Relaxed structures from a DFT study of these cases:
- Si on Ga's site with added H near the interface of pseudomorphic Al0.25Ga0.75N on GaN(0001)
- Si on Ga's site near the interface of pseudomorphic Al0.25Ga0.75N on GaN(0001)

They can include metastable forms and reference structures, such as a clean host or a free molecule. Learned potentials proposed many of the starting structures, and made any amorphous part.

A periodic cell (Al20Ga139HN160Si, charge +2), relaxed in r2SCAN:
321
Lattice="12.7344 0 0 0 11.0283 0 0 0 25.7721" pbc="T T T"
N 3.18 1.841 0.673
N 6.364 1.844 0.719
N 9.547 1.843 0.674
N 12.731 1.843 0.718
N 1.587 4.597 0.718
N 4.774 4.598 0.718
N 7.954 4.598 0.721
N 11.14 4.598 0.719
N 3.181 7.357 0.717
N 6.364 7.355 0.675
N 9.547 7.356 0.721
N 12.73 7.355 0.672
N 1.59 10.111 0.715
N 4.771 10.111 0.717
N 7.957 10.111 0.719
N 11.137 10.111 0.718
Ga 1.593 0.924 1.342
Ga 4.767 0.925 1.343
Ga 7.961 0.926 1.344
Ga 11.134 0.925 1.343
Ga 3.18 3.673 1.343
Ga 9.547 3.673 1.346
Ga 1.583 6.439 1.341
Ga 4.777 6.439 1.345
Ga 7.95 6.439 1.347
Ga 11.145 6.439 1.346
Ga 6.363 9.187 1.344
Ga 12.731 9.187 1.341
Ga 6.363 3.68 1.358
Ga 12.731 3.679 1.355
Ga 3.18 9.193 1.353
Ga 9.548 9.193 1.356
N 1.59 0.92 3.296
N 4.771 0.921 3.299
N 7.957 0.923 3.301
N 11.136 0.922 3.299
N 3.181 3.676 3.299
N 6.365 3.678 3.31
N 9.546 3.676 3.303
N 12.73 3.678 3.306
N 1.587 6.436 3.296
N 4.774 6.435 3.302
N 7.954 6.434 3.304
N 11.14 6.435 3.302
N 3.18 9.192 3.304
N 6.363 9.188 3.3
N 9.548 9.19 3.307
N 12.732 9.19 3.296
Ga 3.179 1.839 3.932
Ga 6.363 1.839 3.933
Ga 9.548 1.84 3.937
Ga 12.732 1.838 3.928
Ga 1.589 4.598 3.928
Ga 4.771 4.596 3.933
Ga 7.956 4.596 3.936
Ga 11.138 4.596 3.933
Ga 3.179 7.353 3.929
Ga 6.364 7.353 3.937
Ga 9.547 7.352 3.934
Ga 12.733 7.354 3.933
Ga 1.588 10.111 3.93
Ga 4.772 10.11 3.929
Ga 7.955 10.11 3.928
Ga 11.141 10.11 3.929
N -0.001 1.836 5.887
N 3.179 1.837 5.889
N 6.363 1.839 5.896
N 9.549 1.839 5.898
N 1.589 4.596 5.887
N 4.773 4.593 5.895
N 7.956 4.594 5.902
N 11.138 4.593 5.896
N -0.001 7.353 5.889
N 3.179 7.353 5.888
N 6.366 7.351 5.899
N 9.545 7.351 5.897
N 1.589 10.108 5.89
N 4.771 10.108 5.888
N 7.955 10.108 5.886
N 11.141 10.107 5.887
Ga 1.588 0.917 6.518
Ga 4.767 0.916 6.513
Ga 7.955 0.914 6.511
Ga 11.145 0.915 6.513
Ga 0.001 3.673 6.513
Ga 3.177 3.673 6.513
Ga 6.364 3.676 6.524
Ga 9.548 3.676 6.524
Ga 1.589 6.433 6.518
Ga 4.767 6.435 6.512
Ga 7.956 6.431 6.525
Ga 11.144 6.435 6.511
Ga 3.179 9.189 6.519
Ga 6.363 9.194 6.514
Ga 9.548 9.194 6.513
Ga 12.733 9.19 6.519
N 1.589 0.916 8.48
N 4.765 0.913 8.474
N 7.955 0.908 8.473
N 11.147 0.912 8.473
N 0.002 3.67 8.476
N 3.176 3.671 8.474
N 6.365 3.675 8.505
N 9.547 3.675 8.503
N 1.589 6.431 8.481
N 4.765 6.435 8.472
N 7.956 6.428 8.505
N 11.146 6.435 8.472
N 3.179 9.187 8.484
N 6.363 9.194 8.476
N 9.549 9.194 8.478
N 12.733 9.188 8.481
Ga 0 1.833 9.106
Ga 3.178 1.835 9.105
Ga 6.36 1.815 9.086
Ga 9.552 1.815 9.082
Ga 1.59 4.594 9.105
Ga 4.754 4.602 9.088
Ga 7.957 4.591 9.112
Ga 11.157 4.602 9.085
Ga 0.002 7.353 9.107
Ga 3.176 7.351 9.111
Ga 6.347 7.36 9.085
Ga 9.564 7.359 9.086
Ga 1.588 10.109 9.109
Ga 4.769 10.106 9.108
Ga 7.954 10.102 9.109
Ga 11.145 10.106 9.108
N 6.358 1.799 11.049
N 9.555 1.799 11.042
N 6.34 7.367 11.048
N 3.181 1.836 11.068
N 12.732 1.833 11.072
N 1.592 4.598 11.07
N 4.742 4.608 11.054
N 11.168 4.607 11.051
N -0.001 7.349 11.072
N 3.18 7.346 11.078
N 9.571 7.364 11.053
N 1.587 10.108 11.073
N 4.771 10.103 11.076
N 7.953 10.099 11.08
N 11.146 10.102 11.075
N 7.959 4.587 11.175
Ga 6.274 3.62 11.603
Ga 9.639 3.617 11.605
Ga 7.953 6.522 11.605
Ga 1.591 0.915 11.705
Ga 4.757 0.903 11.706
Ga 7.957 0.908 11.698
Ga 11.152 0.902 11.706
Ga 0.015 3.67 11.692
Ga 3.165 3.669 11.704
Ga 1.587 6.432 11.708
Ga 4.767 6.438 11.709
Ga 11.149 6.438 11.703
Ga 0.003 9.184 11.707
Ga 3.175 9.186 11.696
Ga 6.355 9.194 11.713
Ga 9.556 9.197 11.7
Ga 7.963 4.569 13.521
N 9.585 3.616 13.612
N 6.326 3.65 13.594
N 12.73 3.674 13.645
N 7.926 6.462 13.613
N 3.181 9.188 13.649
N 1.62 0.935 13.67
N 4.747 0.931 13.674
N 7.987 0.936 13.666
N 11.104 0.93 13.673
N 3.183 3.64 13.67
N 1.556 6.451 13.677
N 4.819 6.452 13.688
N 11.155 6.452 13.683
N 6.369 9.134 13.692
N 9.543 9.171 13.667
N 12.73 9.152 13.673
Al 3.18 1.834 14.272
Ga 6.367 1.828 14.285
Al 9.546 1.83 14.268
Ga 12.733 1.833 14.284
Ga 1.589 4.594 14.285
Ga 4.763 4.597 14.282
Ga 11.15 4.596 14.278
Al 6.381 7.335 14.279
Ga 9.534 7.336 14.282
Ga 3.179 7.355 14.285
Al 12.73 7.355 14.275
Ga 1.589 10.108 14.285
Ga 4.77 10.103 14.285
Ga 7.955 10.11 14.286
Ga 11.142 10.102 14.287
H 7.94 4.822 15.482
N 3.185 1.836 16.167
N 6.377 1.913 16.241
N 9.534 1.875 16.165
N 12.725 1.871 16.241
N 1.557 4.581 16.241
N 4.806 4.582 16.238
N 11.165 4.582 16.236
N 6.508 7.282 16.23
N 3.204 7.388 16.244
N 12.704 7.353 16.171
N 1.62 10.087 16.242
N 4.759 10.081 16.244
N 7.986 10.11 16.243
N 11.089 10.077 16.244
N 9.403 7.318 16.304
N 7.923 4.765 16.494
Al 0.004 3.673 16.846
Ga 1.594 0.92 16.852
Ga 4.769 0.928 16.852
Ga 7.961 0.942 16.862
Ga 11.13 0.922 16.851
Ga 3.17 3.665 16.852
Al 6.312 3.68 16.902
Ga 9.605 3.664 16.904
Ga 1.581 6.439 16.852
Ga 4.777 6.423 16.87
Ga 11.143 6.424 16.87
Si 7.946 6.52 16.935
Al 3.183 9.193 16.851
Ga 6.379 9.21 16.868
Al 9.527 9.206 16.86
Ga 12.729 9.189 16.857
N 12.726 3.684 18.732
N 7.919 6.488 18.691
N 3.18 9.197 18.735
N 9.543 9.2 18.737
N 1.62 0.945 18.802
N 4.742 0.947 18.801
N 11.1 0.947 18.8
N 7.987 0.95 18.808
N 3.18 3.645 18.802
N 9.548 3.649 18.826
N 6.358 3.686 18.762
N 1.554 6.459 18.801
N 4.807 6.458 18.807
N 11.166 6.458 18.808
N 6.364 9.164 18.806
N 12.728 9.159 18.805
Al 3.178 1.844 19.416
Ga 6.36 1.843 19.436
Al 9.548 1.838 19.431
Ga 12.732 1.85 19.419
Ga 1.581 4.598 19.42
Ga 4.762 4.599 19.439
Ga 7.947 4.588 19.427
Ga 11.157 4.598 19.44
Al 0.001 7.362 19.418
Ga 3.173 7.37 19.422
Al 6.345 7.376 19.416
Ga 9.569 7.387 19.426
Ga 1.593 10.114 19.42
Ga 4.758 10.117 19.423
Ga 7.961 10.121 19.43
Ga 11.138 10.118 19.422
N 3.181 1.844 21.299
N 9.545 1.846 21.307
N 6.372 7.355 21.287
N 12.729 7.358 21.299
N 6.364 1.883 21.377
N 12.729 1.882 21.368
N 1.554 4.582 21.368
N 4.801 4.584 21.377
N 7.922 4.596 21.358
N 11.173 4.584 21.378
N 3.181 7.396 21.368
N 9.54 7.394 21.359
N 1.621 10.096 21.368
N 4.74 10.096 21.369
N 7.987 10.098 21.372
N 11.104 10.096 21.369
Ga 1.595 0.928 21.983
Ga 4.762 0.929 21.988
Ga 7.962 0.93 21.993
Ga 11.134 0.929 21.988
Al -0.001 3.68 21.987
Ga 3.176 3.672 21.988
Al 6.361 3.685 21.985
Ga 9.548 3.676 21.988
Ga 1.581 6.442 21.984
Ga 4.778 6.445 21.985
Ga 7.947 6.448 21.996
Ga 11.148 6.444 21.988
Al 3.179 9.197 21.983
Ga 6.363 9.19 21.984
Al 9.546 9.2 21.985
Ga 12.731 9.189 21.983
N 1.623 0.944 23.931
N 4.737 0.944 23.935
N 7.99 0.943 23.938
N 11.104 0.944 23.934
N 3.18 3.641 23.935
N 9.544 3.642 23.933
N 6.366 3.683 23.869
N 12.73 3.681 23.872
N 1.553 6.458 23.932
N 4.809 6.46 23.931
N 7.921 6.459 23.936
N 11.171 6.46 23.932
N 3.18 9.195 23.869
N 6.364 9.153 23.931
N 9.546 9.193 23.869
N 12.73 9.155 23.931
Ga 6.363 1.848 24.544
Ga 12.731 1.847 24.543
Ga 1.584 4.598 24.543
Ga 4.776 4.598 24.542
Ga 7.951 4.597 24.548
Ga 11.143 4.598 24.543
Ga 3.18 7.362 24.541
Ga 9.548 7.363 24.547
Al 12.731 7.357 24.549
Ga 1.592 10.112 24.54
Ga 4.767 10.111 24.542
Ga 7.959 10.11 24.544
Ga 11.135 10.111 24.542
Al 3.179 1.842 24.551
Al 9.547 1.843 24.552
Al 6.363 7.358 24.554

A periodic cell (Al20Ga139HN160Si, charge +2), relaxed in r2SCAN:
321
Lattice="12.7344 0 0 0 11.0283 0 0 0 25.7721" pbc="T T T"
N 3.18 1.84 0.67
N 6.363 1.842 0.718
N 9.546 1.841 0.675
N 12.73 1.841 0.719
N 1.586 4.596 0.718
N 4.773 4.596 0.716
N 7.953 4.597 0.721
N 11.139 4.597 0.719
N 3.18 7.355 0.717
N 6.364 7.354 0.675
N 9.546 7.356 0.721
N 12.729 7.353 0.673
N 1.589 10.11 0.718
N 4.771 10.11 0.717
N 7.956 10.109 0.718
N 11.136 10.109 0.719
Ga 1.593 0.924 1.342
Ga 4.766 0.924 1.342
Ga 7.959 0.923 1.343
Ga 11.133 0.923 1.343
Ga 3.18 3.671 1.341
Ga 9.547 3.673 1.346
Ga 1.582 6.438 1.343
Ga 4.776 6.438 1.344
Ga 7.949 6.438 1.347
Ga 11.143 6.438 1.346
Ga 6.363 9.186 1.345
Ga 12.73 9.186 1.344
Ga 6.362 3.678 1.356
Ga 12.73 3.678 1.355
Ga 3.18 9.192 1.353
Ga 9.546 9.192 1.358
N 1.592 0.923 3.297
N 4.771 0.923 3.297
N 7.957 0.921 3.299
N 11.138 0.921 3.299
N 3.181 3.676 3.296
N 6.365 3.679 3.307
N 9.548 3.678 3.302
N 12.731 3.679 3.306
N 1.587 6.437 3.299
N 4.775 6.437 3.299
N 7.955 6.437 3.304
N 11.141 6.437 3.303
N 3.181 9.193 3.303
N 6.365 9.19 3.302
N 9.548 9.192 3.31
N 12.731 9.19 3.301
Ga 3.182 1.841 3.934
Ga 6.364 1.839 3.929
Ga 9.548 1.84 3.931
Ga 12.733 1.839 3.928
Ga 1.592 4.598 3.928
Ga 4.771 4.598 3.93
Ga 7.956 4.599 3.934
Ga 11.14 4.599 3.933
Ga 3.181 7.355 3.929
Ga 6.365 7.354 3.937
Ga 9.548 7.354 3.936
Ga 12.732 7.354 3.936
Ga 1.59 10.113 3.928
Ga 4.772 10.113 3.929
Ga 7.956 10.112 3.934
Ga 11.14 10.112 3.933
N 0.001 1.84 5.887
N 3.183 1.842 5.892
N 6.365 1.84 5.888
N 9.549 1.841 5.888
N 1.594 4.597 5.887
N 4.772 4.598 5.888
N 7.957 4.601 5.897
N 11.143 4.6 5.896
N 3.184 7.356 5.887
N 6.368 7.354 5.898
N 9.55 7.355 5.902
N 12.733 7.353 5.897
N 1.593 10.114 5.887
N 4.773 10.114 5.888
N 7.96 10.113 5.896
N 11.14 10.112 5.895
Ga 1.592 0.922 6.517
Ga 4.774 0.922 6.519
Ga 7.956 0.926 6.515
Ga 11.143 0.926 6.512
Ga 0.005 3.677 6.512
Ga 3.183 3.678 6.52
Ga 6.361 3.678 6.514
Ga 9.55 3.677 6.511
Ga 1.596 6.434 6.513
Ga 4.771 6.433 6.514
Ga 7.959 6.437 6.525
Ga 11.142 6.437 6.524
Ga 0.004 9.196 6.51
Ga 3.183 9.193 6.518
Ga 6.362 9.196 6.512
Ga 9.55 9.194 6.524
N 1.595 0.923 8.478
N 4.775 0.922 8.482
N 7.957 0.93 8.477
N 11.144 0.93 8.473
N 0.008 3.677 8.476
N 3.186 3.68 8.483
N 6.36 3.678 8.478
N 9.55 3.674 8.472
N 1.6 6.434 8.473
N 4.772 6.433 8.476
N 7.963 6.439 8.505
N 11.142 6.438 8.503
N 0.007 9.198 8.47
N 3.185 9.192 8.483
N 6.361 9.198 8.472
N 9.55 9.194 8.506
Ga 0.006 1.84 9.104
Ga 3.184 1.842 9.107
Ga 6.362 1.842 9.108
Ga 9.551 1.839 9.104
Ga 1.597 4.599 9.107
Ga 4.773 4.6 9.112
Ga 7.957 4.581 9.086
Ga 11.145 4.58 9.085
Ga 0.021 7.364 9.082
Ga 3.186 7.355 9.108
Ga 6.35 7.364 9.085
Ga 9.554 7.356 9.112
Ga 1.597 10.117 9.106
Ga 4.773 10.116 9.11
Ga 7.941 10.124 9.089
Ga 11.161 10.125 9.085
N 0.035 7.368 11.042
N 6.343 7.368 11.048
N 11.171 10.136 11.049
N 0.009 1.836 11.069
N 3.186 1.842 11.069
N 6.36 1.843 11.076
N 9.551 1.841 11.07
N 1.597 4.603 11.073
N 4.776 4.605 11.082
N 7.957 4.572 11.053
N 11.147 4.566 11.051
N 3.191 7.355 11.075
N 1.596 10.115 11.07
N 4.779 10.115 11.078
N 7.93 10.134 11.055
N 9.558 7.356 11.176
Ga 7.88 6.394 11.605
Ga 11.239 6.386 11.605
Ga 9.553 9.299 11.603
Ga 1.6 0.921 11.705
Ga 4.77 0.923 11.708
Ga 7.951 0.94 11.705
Ga 11.152 0.94 11.706
Ga 0.017 3.666 11.692
Ga 3.185 3.675 11.705
Ga 6.357 3.672 11.701
Ga 9.549 3.672 11.701
Ga 1.61 6.436 11.706
Ga 4.769 6.439 11.715
Ga 0.012 9.199 11.699
Ga 3.185 9.196 11.695
Ga 6.359 9.194 11.709
Ga 9.577 7.362 13.521
N -0.001 3.678 13.645
N 7.918 6.447 13.613
N 11.213 6.433 13.612
N 3.186 9.194 13.648
N 9.551 9.239 13.595
N 1.623 0.939 13.67
N 4.75 0.94 13.676
N 7.988 0.941 13.672
N 11.107 0.943 13.674
N 3.186 3.643 13.672
N 6.381 3.693 13.667
N 9.54 3.657 13.682
N 1.565 6.457 13.674
N 4.826 6.461 13.693
N 6.375 9.143 13.688
N 12.73 9.158 13.665
Ga 0.003 1.838 14.285
Al 3.183 1.838 14.273
Ga 6.367 1.844 14.287
Al 9.546 1.845 14.273
Ga 1.593 4.597 14.284
Ga 4.769 4.597 14.287
Ga 7.964 4.619 14.282
Ga 11.147 4.588 14.277
Al 6.39 7.349 14.28
Al 0.007 7.362 14.267
Ga 3.188 7.36 14.285
Ga 1.594 10.114 14.284
Ga 4.774 10.112 14.285
Ga 7.952 10.119 14.282
Ga 11.151 10.116 14.284
H 9.345 7.258 15.482
N 3.183 1.83 16.168
N 6.375 1.9 16.244
N 9.532 1.869 16.17
N 12.724 1.867 16.241
N 1.554 4.577 16.241
N 4.797 4.578 16.244
N 11.165 4.583 16.235
N 6.501 7.268 16.23
N 3.197 7.388 16.243
N 12.699 7.351 16.165
N 1.615 10.083 16.241
N 4.761 10.073 16.244
N 7.987 10.097 16.24
N 11.08 10.071 16.241
N 7.917 4.743 16.304
N 9.387 7.302 16.494
Al 0.001 3.667 16.847
Ga 1.593 0.917 16.853
Ga 4.771 0.924 16.852
Ga 7.957 0.939 16.859
Ga 11.125 0.928 16.852
Ga 3.171 3.66 16.854
Al 6.343 3.691 16.86
Ga 9.558 3.686 16.87
Ga 1.583 6.434 16.851
Ga 4.763 6.415 16.867
Si 7.879 6.403 16.935
Ga 11.184 6.395 16.903
Al 3.181 9.191 16.851
Ga 6.38 9.193 16.871
Al 9.521 9.239 16.902
Ga 12.726 9.187 16.859
N 6.356 3.678 18.737
N 12.722 3.677 18.732
N 7.892 6.441 18.691
N 3.176 9.191 18.735
N 1.616 0.937 18.803
N 4.737 0.937 18.801
N 7.983 0.939 18.806
N 11.098 0.938 18.801
N 3.174 3.637 18.803
N 9.54 3.643 18.808
N 11.165 6.449 18.826
N 1.546 6.454 18.8
N 4.796 6.451 18.805
N 6.363 9.151 18.808
N 9.538 9.195 18.763
N 12.723 9.152 18.806
Al 3.175 1.836 19.416
Ga 6.355 1.841 19.424
Al 9.544 1.834 19.422
Ga 12.729 1.844 19.419
Ga 1.577 4.591 19.42
Ga 4.763 4.588 19.427
Ga 7.938 4.564 19.427
Ga 11.148 4.582 19.44
Al -0.001 7.358 19.429
Ga 3.167 7.364 19.422
Al 6.335 7.36 19.416
Ga 9.552 7.367 19.426
Ga 1.591 10.108 19.421
Ga 4.755 10.109 19.422
Ga 7.95 10.117 19.441
Ga 11.138 10.114 19.434
N 3.178 1.837 21.298
N 9.543 1.841 21.301
N 6.368 7.347 21.287
N 12.726 7.354 21.306
N 6.361 1.879 21.37
N 12.726 1.876 21.368
N 1.55 4.577 21.368
N 4.8 4.577 21.37
N 7.918 4.585 21.36
N 11.168 4.575 21.378
N 3.177 7.39 21.369
N 9.532 7.385 21.358
N 1.617 10.09 21.369
N 4.737 10.089 21.369
N 7.982 10.093 21.378
N 11.102 10.091 21.376
Ga 1.592 0.923 21.983
Ga 4.761 0.923 21.985
Ga 7.958 0.928 21.991
Ga 11.129 0.926 21.988
Ga 3.174 3.666 21.984
Al 6.356 3.677 21.984
Ga 9.544 3.668 21.989
Al 12.73 3.674 21.987
Ga 1.578 6.436 21.987
Ga 4.774 6.437 21.983
Ga 7.941 6.437 21.996
Ga 11.143 6.437 21.987
Al 3.176 9.191 21.984
Ga 6.358 9.182 21.986
Al 9.542 9.192 21.985
Ga 12.729 9.185 21.99
N 1.62 0.94 23.932
N 4.736 0.94 23.932
N 7.988 0.94 23.936
N 11.101 0.94 23.935
N 3.178 3.637 23.932
N 9.542 3.638 23.933
N 6.363 3.678 23.868
N 12.728 3.677 23.872
N 1.551 6.454 23.934
N 4.806 6.455 23.93
N 7.918 6.454 23.936
N 11.169 6.456 23.932
N 6.361 9.148 23.932
N 3.178 9.191 23.869
N 9.544 9.188 23.869
N 12.728 9.152 23.936
Al 3.178 1.839 24.548
Ga 6.361 1.844 24.543
Ga 12.729 1.843 24.543
Ga 1.582 4.594 24.543
Ga 4.774 4.594 24.541
Ga 7.948 4.593 24.547
Ga 11.141 4.594 24.543
Ga 3.178 7.358 24.541
Ga 9.545 7.358 24.547
Ga 1.591 10.109 24.542
Ga 4.765 10.108 24.542
Ga 7.957 10.107 24.542
Ga 11.132 10.107 24.543
Al 9.545 1.839 24.553
Al 6.36 7.353 24.554
Al 12.729 7.354 24.551

A periodic cell (Al20Ga139HN160Si, charge +2), relaxed in HSE06:
321
Lattice="12.7344 0 0 0 11.0283 0 0 0 25.7721" pbc="T T T"
N 3.183 1.838 0.674
N 6.367 1.842 0.722
N 9.55 1.841 0.678
N 12.733 1.841 0.724
N 1.589 4.594 0.721
N 4.778 4.595 0.718
N 7.957 4.594 0.724
N 11.142 4.594 0.722
N 3.184 7.355 0.716
N 6.367 7.352 0.676
N 9.55 7.353 0.723
N 12.732 7.351 0.675
N 1.594 10.108 0.718
N 4.773 10.108 0.717
N 7.959 10.109 0.718
N 11.139 10.109 0.72
Ga 1.597 0.921 1.339
Ga 4.769 0.921 1.338
Ga 7.963 0.922 1.342
Ga 11.136 0.922 1.342
Ga 3.183 3.67 1.338
Ga 9.55 3.671 1.346
Ga 1.588 6.437 1.338
Ga 4.778 6.437 1.339
Ga 7.952 6.436 1.345
Ga 11.148 6.435 1.343
Ga 0 9.185 1.338
Ga 6.365 9.185 1.339
Ga -0.001 3.677 1.355
Ga 6.366 3.677 1.356
Ga 3.183 9.19 1.353
Ga 9.55 9.191 1.351
N 1.595 0.919 3.297
N 4.771 0.919 3.297
N 7.962 0.921 3.304
N 11.138 0.921 3.305
N 3.184 3.673 3.296
N 6.368 3.678 3.313
N 9.55 3.674 3.31
N 12.733 3.678 3.313
N 1.592 6.436 3.296
N 4.775 6.435 3.297
N 7.955 6.432 3.306
N 11.145 6.432 3.305
N 0.001 9.189 3.296
N 3.183 9.19 3.306
N 6.365 9.189 3.297
N 9.55 9.191 3.303
Ga 0.004 1.835 3.923
Ga 3.184 1.838 3.933
Ga 6.363 1.835 3.923
Ga 9.55 1.839 3.94
Ga 1.597 4.598 3.925
Ga 4.77 4.598 3.926
Ga 7.96 4.595 3.937
Ga 11.141 4.595 3.936
Ga 0.005 7.354 3.928
Ga 3.183 7.353 3.931
Ga 6.362 7.354 3.93
Ga 9.55 7.354 3.924
Ga 1.592 10.11 3.93
Ga 4.774 10.11 3.93
Ga 7.957 10.106 3.925
Ga 11.144 10.106 3.925
N 0.007 1.834 5.883
N 3.184 1.839 5.894
N 6.36 1.834 5.884
N 9.55 1.84 5.917
N 1.598 4.599 5.886
N 4.77 4.599 5.886
N 7.962 4.594 5.916
N 11.14 4.594 5.915
N 0.007 7.355 5.888
N 3.184 7.353 5.893
N 6.36 7.355 5.889
N 9.55 7.358 5.885
N 1.594 10.109 5.892
N 4.774 10.11 5.892
N 7.957 10.103 5.887
N 11.145 10.103 5.886
Ga 1.597 0.916 6.52
Ga 4.77 0.916 6.522
Ga 7.942 0.908 6.501
Ga 11.159 0.908 6.5
Ga 0.018 3.669 6.499
Ga 3.184 3.676 6.52
Ga 6.35 3.669 6.5
Ga 9.552 3.676 6.529
Ga 1.595 6.434 6.521
Ga 4.772 6.433 6.521
Ga 7.956 6.451 6.5
Ga 11.146 6.452 6.499
Ga 0.005 9.191 6.519
Ga 3.184 9.189 6.524
Ga 6.362 9.191 6.519
Ga 9.55 9.195 6.518
N 1.595 0.918 8.484
N 4.773 0.918 8.486
N 7.934 0.898 8.465
N 11.167 0.898 8.462
N 0.029 3.665 8.463
N 3.185 3.674 8.485
N 6.339 3.665 8.465
N 1.593 6.432 8.487
N 4.774 6.431 8.487
N 7.953 6.464 8.464
N 11.149 6.466 8.461
N 0.007 9.192 8.484
N 3.184 9.189 8.49
N 6.36 9.192 8.484
N 9.55 9.196 8.487
N 9.553 3.676 8.585
Ga 9.551 1.738 9.024
Ga 7.877 4.642 9.025
Ga 11.229 4.647 9.024
Ga 0.009 1.831 9.111
Ga 3.184 1.837 9.114
Ga 6.357 1.833 9.114
Ga 1.609 4.597 9.117
Ga 4.761 4.598 9.121
Ga 0.014 7.364 9.116
Ga 3.184 7.352 9.12
Ga 6.352 7.364 9.113
Ga 9.552 7.36 9.108
Ga 1.596 10.112 9.117
Ga 4.772 10.111 9.12
Ga 7.948 10.095 9.119
Ga 11.152 10.095 9.118
N 9.551 1.795 11.019
Ga 9.56 3.672 10.962
N 7.931 4.613 11.025
N 11.18 4.621 11.023
N 3.184 1.838 11.075
N 6.371 1.84 11.081
N 12.729 1.836 11.076
N 1.594 4.596 11.081
N 4.779 4.597 11.089
N 3.185 7.348 11.086
N 9.551 7.347 11.075
N 6.368 7.352 11.075
N 12.731 7.351 11.079
N 1.589 10.111 11.08
N 4.78 10.111 11.085
N 7.956 10.109 11.088
N 11.142 10.11 11.085
Ga 1.595 0.919 11.714
Ga 4.771 0.919 11.716
Ga 7.952 0.919 11.716
Ga 11.148 0.918 11.718
Ga 0.007 3.669 11.702
Ga 3.183 3.672 11.714
Ga 6.365 3.672 11.709
Ga 1.591 6.434 11.717
Ga 4.778 6.437 11.722
Ga 7.958 6.441 11.697
Ga 11.141 6.445 11.715
Ga 0.003 9.19 11.716
Ga 3.182 9.191 11.704
Ga 6.363 9.185 11.721
Ga 9.55 9.189 11.708
H 9.457 3.728 12.934
N 1.616 0.94 13.678
N 4.751 0.94 13.682
N 7.992 0.939 13.68
N 11.098 0.939 13.684
N 3.181 3.64 13.678
N 6.378 3.688 13.672
N 12.722 3.678 13.653
N 7.925 6.447 13.662
N 1.557 6.452 13.684
N 4.815 6.456 13.699
N 11.158 6.451 13.692
N 6.367 9.145 13.697
N 3.182 9.193 13.656
N 9.545 9.175 13.672
N 12.73 9.157 13.68
N 9.526 3.658 13.937
Al 3.182 1.836 14.282
Ga 6.367 1.842 14.303
Al 9.544 1.787 14.343
Ga 12.732 1.837 14.301
Ga 1.592 4.594 14.296
Ga 4.762 4.594 14.296
Al 6.379 7.348 14.284
Ga 9.53 7.343 14.295
Ga 3.181 7.359 14.294
Al 12.733 7.36 14.283
Ga 1.592 10.111 14.296
Ga 4.77 10.109 14.295
Ga 7.955 10.107 14.297
Ga 11.141 10.101 14.298
Ga 11.193 4.623 14.35
Ga 7.891 4.653 14.368
N 3.186 1.831 16.176
N 9.537 1.853 16.217
N 6.503 7.276 16.231
N 12.706 7.35 16.179
N 6.381 1.904 16.257
N 12.725 1.867 16.255
N 1.557 4.575 16.25
N 4.801 4.578 16.25
N 11.178 4.583 16.285
N 7.916 4.746 16.34
N 9.408 7.306 16.306
N 3.202 7.385 16.252
N 1.62 10.085 16.25
N 4.763 10.077 16.252
N 7.985 10.1 16.252
N 11.089 10.071 16.254
Ga 1.599 0.918 16.862
Ga 4.774 0.926 16.861
Ga 7.956 0.928 16.885
Ga 11.133 0.914 16.878
Al 0.009 3.666 16.873
Ga 3.176 3.66 16.862
Al 6.345 3.697 16.884
Ga 9.564 3.684 16.893
Ga 1.582 6.435 16.86
Ga 4.781 6.419 16.87
Si 7.944 6.449 16.88
Ga 11.144 6.428 16.888
Al 3.185 9.19 16.857
Ga 6.383 9.19 16.872
Al 9.524 9.19 16.867
Ga 12.731 9.183 16.865
N 7.922 6.46 18.658
N 3.182 9.191 18.742
N 9.544 9.191 18.744
N 1.622 0.937 18.812
N 4.744 0.939 18.809
N 7.986 0.939 18.825
N 11.107 0.936 18.821
N 3.181 3.639 18.811
N 9.547 3.645 18.824
N 6.362 3.68 18.755
N 12.733 3.674 18.754
N 1.556 6.452 18.809
N 4.806 6.451 18.809
N 11.168 6.454 18.822
N 6.367 9.154 18.81
N 12.73 9.154 18.813
Ga 0.002 1.842 19.433
Al 3.181 1.837 19.422
Ga 6.361 1.844 19.436
Al 9.549 1.835 19.432
Ga 1.584 4.591 19.429
Ga 4.77 4.59 19.434
Ga 7.946 4.583 19.415
Ga 11.156 4.589 19.439
Al 0.003 7.357 19.427
Ga 3.177 7.364 19.424
Al 6.354 7.36 19.401
Ga 9.558 7.372 19.415
Ga 1.597 10.107 19.425
Ga 4.762 10.108 19.425
Ga 7.962 10.11 19.436
Ga 11.137 10.106 19.431
N 3.183 1.838 21.306
N 9.548 1.841 21.311
N 6.378 7.346 21.279
N 12.732 7.352 21.307
N 6.366 1.878 21.38
N 12.732 1.874 21.38
N 1.558 4.577 21.378
N 4.804 4.578 21.377
N 7.924 4.591 21.355
N 11.173 4.577 21.381
N 3.184 7.389 21.372
N 9.538 7.385 21.355
N 1.622 10.09 21.375
N 4.744 10.09 21.373
N 7.989 10.092 21.378
N 11.106 10.089 21.378
Ga 1.599 0.923 21.987
Ga 4.766 0.924 21.988
Ga 7.965 0.926 21.991
Ga 11.133 0.924 21.99
Al 0 3.675 21.99
Ga 3.18 3.666 21.988
Al 6.365 3.68 21.983
Ga 9.548 3.67 21.986
Ga 1.584 6.438 21.987
Ga 4.784 6.439 21.98
Ga 7.948 6.44 21.993
Ga 11.148 6.439 21.984
Ga 0 9.182 21.988
Al 3.182 9.191 21.984
Ga 6.366 9.178 21.98
Al 9.547 9.19 21.985
N 1.625 0.939 23.938
N 4.741 0.939 23.937
N 7.992 0.939 23.939
N 11.106 0.939 23.939
N 3.183 3.637 23.938
N 9.546 3.639 23.935
N 6.37 3.679 23.871
N 12.732 3.677 23.878
N 1.557 6.453 23.936
N 4.812 6.455 23.93
N 7.924 6.453 23.936
N 11.173 6.455 23.934
N 6.366 9.147 23.931
N 3.183 9.191 23.872
N 9.549 9.187 23.872
N 12.733 9.151 23.937
Ga -0.001 1.843 24.544
Ga 6.366 1.845 24.542
Ga 1.586 4.593 24.542
Ga 4.78 4.594 24.539
Ga 7.953 4.593 24.546
Ga 11.145 4.593 24.542
Ga 3.184 7.359 24.538
Ga 9.55 7.357 24.546
Al 12.733 7.353 24.549
Ga 1.596 10.107 24.54
Ga 4.77 10.106 24.539
Ga 7.962 10.105 24.539
Ga 11.137 10.107 24.541
Al 3.183 1.838 24.55
Al 9.549 1.839 24.552
Al 6.366 7.353 24.552
